Calculated properties

| crystal | symmetry | case | functional | remark | result |
|---|---|---|---|---|---|
| Co2O | P-31m | - | r2SCAN | - | density 7.023 g cm⁻³; average nearest-neighbor distance ⟨dNN⟩ 2.027 Å; unit-cell parameter a 4.766 Å; lattice constant c 4.827 Å; average nearest-neighbor distance at the 6-coordinate O site 2.042 Å |
| BaO₃Ru | P2₁/m | cell parameters taken from SrRuO₃ | PBEsol | - | θD from elastic constants 444.6 K |
| ordered W₀.₇₅Mo₀.₂₅O₃ | I4mm | pressurized to 12 GPa | HSE06 | - | computed band gap 1.53 eV |
| Ge₅Si₅Sn₄ | R3m | +2% equibiaxial strain in (0001) | PET-OMat-S (machine-learned potential) | - | strain energy 7.839 meV per atom; average in-plane stress (tensile positive) 2.345 GPa |
| As₃Ti₅ | P6₃/mcm | - | SevenNet-0 (machine-learned potential) | - | V/N 16.0 Å³ per atom |
| Cu3AgZn2Si2Te8 | C2 | +1% biaxial strain in the (010) plane | r2SCAN | - | V/N 27.6 Å³ per atom |
| BaCu₂Ga₅ | Immm | - | r2SCAN | - | density 6.799 g cm⁻³; average nearest-neighbor distance ⟨dNN⟩ 2.556 Å; unit-cell parameter a 4.172 Å; b-axis lattice constant 7.115 Å; lattice constant c 10.09 Å; average nearest-neighbor distance at the 7-coordinate Cu site 2.535 Å |
| C₁₆H₈N₂ | P-1 | - | DD-RSH-CAM | - | computed smallest direct gap 3.124 eV |
| O₅Sr₂Y₂ | P4/mmm | - | PBEsol | doubtful | harmonic mean of the directional hole effective masses 1.238 m_e |
| AgCu₅Sn₂ | Pmm2 | - | TPSS | doubtful: it includes the strain energy of another functional's geometry | E_f -0.01 eV/atom |
| Ti2MoGe6 | C222 | - | r²SCAN+SOC | - | density of states within about 0.2 eV of the Fermi energy 0.311 states/eV per atom |
| Br₂CsF₄Rb | R-3m | - | PBEsol | - | θD from elastic constants 140.2 K |